Simulation summary

We ran r2SCAN + a Boltzmann size-effect model on D022 Al3Ta (I4/mmm) ((001) top surface, current along [100], single crystal with fully diffuse surfaces, D022 structure) (remark: not checked against measurements; its bulk resistivity comes from a calculation that missed its lab check) and found that its 295 K resistivity of a 5 nm-thick film is 57.2 μΩ cm, its 295 K resistivity of a 10 nm-thick film is 41.5 μΩ cm and its 295 K resistivity of a 20 nm-thick film is 32.8 μΩ cm.
When gaseous AlMeCl2(OH2) is calculated with PBE0-D3(BJ), the coordination bond length Al-C, central atom to ligand is 1.933 angstrom, the coordination bond length Al-Cl, central atom to ligand is 2.137 angstrom, the coordination bond length Al-O, central atom to ligand is 1.979 angstrom, the q(Al) of the central atom, IAO is 1.06 e and the QTAIM atomic charge q(Al) at the central atom is 2.40 e.
When a C atom (bonded to 3 H and C; one of 2 alike) of intact adsorbed tricarbonyl(2,3-dimethylbutadiene)ruthenium on bare Mo(110) surface (coverage 0.89 per nm²) is calculated with RPBE ΔSCF on r2SCAN+rVV10 geometries (remark: its lab check passed, but had no case like this; at best metastable, as a reacted form is lower; a charge-transfer final state, so the main line may lie higher), the BE(C 1s) relative to the Fermi edge with single-line experimental calibration is 285.12 eV.
We ran PBEsol on HSE06 geometries on a Scᵢ center in Si-I (charge +2, spin 1/2, about C3v symmetry, nucleus: Si with 4 Si at 2.35 to 2.36 Å, 4.55 Å from the atom with the most spin, mean of 3 alike) and found that its site spin magnetisation (Voronoi-cell integration) is 0.005 electrons.
We ran PBE0-D3(BJ) on gaseous BHF2 and found that its bond length d(B–F) is 1.31 angstrom and its bond length d(B–H) is 1.19 angstrom.
When a metal with a share of the trapped electrons at interstitial H (charge -1; with two electrons trapped on metals) in amorphous multicomponent oxide with In, Ga and Zn cations in a mole ratio of 1:3:2 is calculated with r2SCAN ΔSCF (remark: not checked against measurements; a learned potential made the glass; some sites may ionize in a larger cell; some sites include a lasting rearrangement of the glass; most sites are probably less stable than at charge +1), the site-to-site variation (1σ) in the In 3d core-level shift across the 14 sites where the atom in question is In is 0.24 eV.
When gaseous La(iPrCp)2 (name: bis(isopropylcyclopentadienyl)lanthanum) is calculated with PBE0-D3(BJ)//ωB97X-D3(BJ) (remark: not checked against measurements), the vertical ionization potential is 4.42 eV and the adiabatic ionisation potential (AIP) for forming the rearranged cation is 4.14 eV.
When the 8-formula-unit CaTiO₃ perovskite supercell with 4 La substituted for Ca and 4 Ga for Ti (one quasi-random cell, stress-free, space group P1, pseudocubic axes a ≤ b ≤ c) is calculated with r2SCAN+rVV10 (remark: not checked against measurements; the perovskite cell's tilts and polarity may come from its cation order), the average M–X–M angle between connected octahedra is 157.3 deg and the largest absolute difference between a cell angle and 90° is 0.4 deg.
We ran dielectric-dependent range-separated hybrid r2SCAN on tungsten adatom on a free-standing trigonal-prismatic (2H) MoS₂ monolayer (remark: a charge is only barely stable) and found that its equilibrium charge state at midgap is 0.00 e, its upper end of the range of stable charges is 2 e and its most negative stable charge state is -1 e.
When AuCd₃ (P6₃cm) (r2SCAN structure) is calculated with r2SCAN meta-GGA, the Fermi velocity averaged over the Fermi surface is 12.4 ×10⁵ m/s.
We ran one-shot HSE06 on r2SCAN+rVV10 orbitals and geometries on a substrate-free ZrO₂ film 8 cation layers thick, cut parallel to the (100) plane of the tetragonal P42/nmc crystal (indexed on a 3.6 × 3.6 × 5.2 Å cell, with 3 × (O added as a peroxide) on each face per 37 Å² cell) (remark: not checked against measurements; it may have no barrier to the lower form; rough, as the bare film leaves this phase; only metastable) and found that its peroxide formation energy per added O, referenced to the clean slab and O₂ (negative = exothermic) is 0.887 eV.
We ran r2SCAN+rVV10 on a single Ni adatom on freestanding graphene with one C vacancy, lattice expanded 2% in both in-plane directions (remark: this method missed its lab check) and found that its binding energy at the global-minimum site with respect to the free atom, positive if bound is 7.06 eV, its relative energy of the permeation transition state (reference: isolated atom) is -5.51 eV, its energy of the Ni atom at its global minimum site, bulk Ni as reference is -2.21 eV, its energy change on moving one Ni atom from the bulk to the transition state for crossing the sheet is -0.66 eV, its lowest-energy-site energy with respect to an adatom on the pristine monolayer is -5.63 eV and its transition-state energy of through-layer migration, adatom on the pristine layer as reference is -4.08 eV.